Computed values

| compound | space group | system | theory | remark | result |
|---|---|---|---|---|---|
| Al1 Ga1 Mn2 | P4/mmm, #123 | - | DFT-PBEsol | - | minimum optical phonon frequency ω_min at the Γ point (imaginary modes negative) 175.3 cm⁻¹ |
| YPtSn | F-43m | - | DFT (LDA) | - | minimum optical phonon frequency ω_min at the Γ point (imaginary modes negative) 115.3 cm⁻¹ |
| CdHfF6 | P4/mmm | - | SevenNet-0+D3(BJ) (machine-learned potential) | - | minimum optical phonon frequency ω_min at the Γ point (imaginary modes negative) -94.11 cm⁻¹ |
| Be1 Ca1 Fe1 O6 Sr1 | F-43m, #216 | - | DFT-PBEsol | - | minimum optical phonon frequency ω_min at the Γ point (imaginary modes negative) -418.1 cm⁻¹ |
| C12H18Cd2Cl4N6Te2 | P-1, #2 | - | PET-OMat-S+D3(BJ) (machine-learned potential) | - | minimum optical phonon frequency ω_min at the Γ point (imaginary modes negative) -75.80 cm⁻¹ |
| Ni1 Pt9 Ta2 | P4/mmm, #123 | - | EAM (force field) | - | minimum optical phonon frequency ω_min at the Γ point (imaginary modes negative) 46.09 cm⁻¹ |
| Cu2 Sb1 Zr1 | P63/mmc, #194 | - | PET-OMat-S (machine-learned potential) | - | minimum optical phonon frequency ω_min at the Γ point (imaginary modes negative) 49.09 cm⁻¹ |
| Ba1 Ir1 O6 Sn1 | P312, #149 | - | SevenNet-l3i5 (machine-learned potential) | - | minimum optical phonon frequency ω_min at the Γ point (imaginary modes negative) 80.92 cm⁻¹ |
| In4PAsBiSb | Pm | - | PET-MAD-S 1.6 (machine-learned potential) | - | minimum optical phonon frequency ω_min at the Γ point (imaginary modes negative) 25.61 cm⁻¹ |
| Cr1 W1 Zr1 | P-4m2, #115 | - | PET-OMat-S (machine-learned potential) | - | minimum optical phonon frequency ω_min at the Γ point (imaginary modes negative) 113.9 cm⁻¹ |
| C2H6Cl2SO | P21, #4 | under an applied pressure of 6 GPa | rVV10 | - | minimum optical phonon frequency ω_min at the Γ point (imaginary modes negative) 63.69 cm⁻¹ |
| Al2 Nb3 | P4/mbm, #127 | - | PET-MAD-S 1.6 (machine-learned potential) | - | minimum optical phonon frequency ω_min at the Γ point (imaginary modes negative) 105.5 cm⁻¹ |
| Hf5Fe4Al | P4/mmm | - | DFT (LDA) | - | minimum optical phonon frequency ω_min at the Γ point (imaginary modes negative) 42.57 cm⁻¹ |
| Cr3 Rh7 | C2/m, #12 | - | SevenNet-0 (machine-learned potential) | not the ground state | minimum optical phonon frequency ω_min at the Γ point (imaginary modes negative) 42.88 cm⁻¹ |
| CsRbRhCl4Br2 | I-4m2 | - | DFT-r2SCAN | - | minimum optical phonon frequency ω_min at the Γ point (imaginary modes negative) -79.46 cm⁻¹ |
| N-diniobium pentoxide | - | - | DFT-PBEsol | - | minimum optical phonon frequency ω_min at the Γ point (imaginary modes negative) -50.13 cm⁻¹ |
| C4H4N8O2 | P21/c, #14 | under an applied pressure of 1.5 GPa | r2SCAN+D3(BJ) | - | minimum optical phonon frequency ω_min at the Γ point (imaginary modes negative) 61.62 cm⁻¹ |
| Al2 Pt1 Ru1 | P4/mmm, #123 | - | DFT-PBEsol | - | minimum optical phonon frequency ω_min at the Γ point (imaginary modes negative) 135.7 cm⁻¹; R(589 nm) 50.68 %; real refractive index (589 nm) 3.244; extinction coefficient κ (λ = 589 nm) 2.881; real refractive index (193 nm) 2.318 |
| CuAl3As2Te2 | P-4m2 | - | PET-OMat-S (machine-learned potential) | - | minimum optical phonon frequency ω_min at the Γ point (imaginary modes negative) 52.02 cm⁻¹ |
| V4 W1 | I4/m, #87 | - | PET-OMat-S (machine-learned potential) | - | minimum optical phonon frequency ω_min at the Γ point (imaginary modes negative) 157.0 cm⁻¹ |
| Fe1 Mg1 Sc2 | P4/mmm, #123 | - | DFT-r2SCAN | - | minimum optical phonon frequency ω_min at the Γ point (imaginary modes negative) 139.8 cm⁻¹ |
| FeCoGa | P3m1 | - | PET-OMat-S (machine-learned potential) | - | minimum optical phonon frequency ω_min at the Γ point (imaginary modes negative) 154.0 cm⁻¹ |
| Pd7 Si1 | Fm-3m, #225 | - | PET-OMat-S (machine-learned potential) | - | minimum optical phonon frequency ω_min at the Γ point (imaginary modes negative) -81.20 cm⁻¹ |
| Hg4 S3 Se1 | P-4m2, #115 | - | DFT-PBEsol | - | minimum optical phonon frequency ω_min at the Γ point (imaginary modes negative) 17.84 cm⁻¹ |